We ran LDA on monoclinic Si2GeC2 (space group No. 8) and found that its density of states within about 0.4 eV of the Fermi level is 0.088 states/eV per atom and its energy of mixing from Ge3C2 and Si3C2 in the Imm2 structure is -42.16 meV/atom.

When gallium replacing zinc (Ga_Zn) in hexagonal YZnGe (space group No. 194) (1-in-12 replacement) is calculated with PBEsol, the density of states within about 0.4 eV of the Fermi level is 0.267 states/eV per atom.

We ran HSE12 on a neutral vacant hafnium site (Va_Hf) in orthorhombic Hf2TiNi4Ge4 (space group No. 71) (cell size N_atoms = 33) and found that its density of states within about 0.4 eV of the Fermi level is 0.313 states/eV per atom.

We ran MS-B86bl on arsenic replacing silicon (As_Si) (6-fold site) in trigonal Hf2Ni12Si7 (space group No. 147) (1-in-14 replacement) (remark: doubtful: the average over energy may be far from the value at the Fermi level itself, and can even change the other way) and found that its density of states within about 0.4 eV of the Fermi level is 0.501 states/eV per atom.

When nitrogen replacing sulfur (N_S) (site 2 of 2) in rhombohedral La8As3PS4 (space group No. 166) (1-in-8 replacement) is calculated with HSE06, the density of states within about 0.4 eV of the Fermi level is 0.290 states/eV per atom.

When a neutral vacant carbon site (Va_C) in cubic La3TlC (space group No. 221) (cell size N_atoms = 35) is calculated with PBEsol, the density of states within about 0.4 eV of the Fermi level is 0.743 states/eV per atom.

When a neutral vacant aluminum site (Va_Al) (site 1 of 2) in trigonal In2Al2N3P (space group No. 156) (cell size N_atoms = 32) is calculated with OFR2, the density of states within about 0.4 eV of the Fermi level is 0.204 states/eV per atom.

We ran BEEF-vdW on Sr3LaAg2Zn2 (space group Cm) and found that its density of states within about 0.4 eV of the Fermi level is 0.961 states/eV per atom and its energy of mixing from Sr2AgZn and La2AgZn in the Amm2 structure is 22.52 meV/atom.

We ran r²SCAN+rVV10 on a neutral Pt-on-Se antisite (site 1 of 4) in VPt3Se8 (space group P2/m) (24-atom cell) and found that its density of states within about 0.4 eV of the Fermi level is 0.366 states/eV per atom, its spin polarisation near the Fermi level is 32.53 %, its net spin moment of the cell is 3.075 μB and its largest spin moment on one atom is 1.844 μB.

When MgPt2Al (space group I4/mmm) is calculated with TM, the density of states within about 0.4 eV of the Fermi level is 0.280 states/eV per atom.

When tetragonal TiPd6In (space group No. 123) is calculated with LDA, the density of states within about 0.4 eV of the Fermi level is 0.517 states/eV per atom.

We ran vdW-DF2 on Zn substituting for Co in Ba2CoAgN (space group P4/mmm) (1 in 6) and found that its density of states within about 0.4 eV of the Fermi level is 0.539 states/eV per atom.

When tetragonal Ti6In2N (space group No. 123) is calculated with HSE06, the density of states within about 0.4 eV of the Fermi level is 0.781 states/eV per atom.

We ran r2SCAN on Ga substituting for B in Fe4CoB2Si (space group Fmmm) (1 in 8) and found that its density of states within about 0.4 eV of the Fermi level is 0.692 states/eV per atom, its spin polarisation near the Fermi level is -57.75 %, its net spin moment of the cell is 41.36 μB and its largest spin moment on one atom is 2.454 μB.

When aluminum replacing indium (Al_In) in cubic MgCu4In (space group No. 216) (1-in-4 replacement) is calculated with HSE06, the density of states within about 0.4 eV of the Fermi level is 0.340 states/eV per atom.

When trigonal TaTi2SnSe8 (space group No. 156) is calculated with rev-vdW-DF2, the density of states within about 0.4 eV of the Fermi level is 0.376 states/eV per atom.

We ran PBEsol on Ta substituting for W (next to 8 W) in W3Mo (space group Fm-3m) (1 in 24) (remark: doubtful) and found that its density of states within about 0.4 eV of the Fermi level is 0.537 states/eV per atom.

We ran PBEsol on a neutral Sb vacancy (next to 1 Al and 3 Ga) in Ga2Al2AsSb3 (space group P3m1) (32-atom cell) and found that its density of states within about 0.4 eV of the Fermi level is 0.116 states/eV per atom.

We ran SCAN on cubic Au (space group No. 229) and found that its density of states within about 0.4 eV of the Fermi level is 0.275 states/eV per atom.

We ran PBEsol on tetragonal Fe2Ni10AsP (space group No. 139) and found that its density of states within about 0.4 eV of the Fermi level is 0.669 states/eV per atom, its spin polarisation near the Fermi level is -36.47 %, its largest spin moment on one atom is 3.027 μB, its magnetocrystalline anisotropy (positive for an easy axis) is -0.013 meV/atom, its magnetocrystalline anisotropy per volume (positive for an easy axis) is -0.187 MJ/m³ and its orbital moment of the most magnetic element is 0.056 μB.

When orthorhombic Nb12PtSn3 (space group No. 47) is calculated with r²SCAN+SOC, the density of states within about 0.4 eV of the Fermi level is 0.969 states/eV per atom.

When orthorhombic LaRhAgGa2 (space group No. 67) is calculated with HSE12, the density of states within about 0.4 eV of the Fermi level is 0.399 states/eV per atom.

When selenium replacing antimony (Se_Sb) in monoclinic Ga3NPSb (space group No. 5) (1-in-5 replacement) is calculated with r2SCAN, the density of states within about 0.4 eV of the Fermi level is 0.121 states/eV per atom.

When a neutral Cu interstitial in Sr2Cu4ZnSi3 (space group P-4m2) (30-atom cell) is calculated with PBEsol, the density of states within about 0.4 eV of the Fermi level is 0.386 states/eV per atom.